Calculated properties

formula, case, functional, remark, result
IrCl(CO)3* fragmentation step giving IrCl(CO)2* + CO* on an Ir(111) slab, -, rev-vdW-DF2, it probably has a faster way to split, Ir-C bond length in the transition state (breaking bond) 2.74 Å; TS imaginary mode frequency with a frozen slab (absolute value) 96 1/cm; net Bader charge of the adsorbate at the transition state -0.41 e; zero-point energy correction to the forward activation energy -0.01 eV
H2(ads) → 2 H(ads) on acac-covered Ru(0001) (1.9 ligands nm⁻²), "1.59 nm² cell, acac: acetylacetonate", rev-vdW-DF2, this method missed its lab check on clean surfaces' barriers, "E_a of the reverse step, with the products adsorbed apart as the reference 0.86 eV; apparent activation energy relative to the gas-phase reactant -0.30 eV"
clean Si(001)-2×1, "reaction Si3H8(g) → SiH(SiH3)2* + H* (dissociative adsorption) at the two atoms of one dimer (bare Ge and bare Ge), 2.36 nm² cell", RPBE//r2SCAN+rVV10, r2SCAN+rVV10 missed its lab check on barriers, "activation energy from the adsorbed state 0.47 eV; TS energy vs. separated reactants 0.68 eV; reverse barrier 1.47 eV; overall reaction barrier, maximum energy rise from any state to a subsequent state 0.68 eV"
reaction H2O + Al(OH)2(OAlF(OH)(H2O))(H2O) → AlF(OH)2(H2O) + Al(OH)3(H2O) in water, "1 M in pure H2O, no dissociation, no explicit solvent waters", r2SCAN-D4/SMD//B3LYP-D4, checked against only a few measurements, G(products) − G(reactants) at 25 °C 43.5 kJ/mol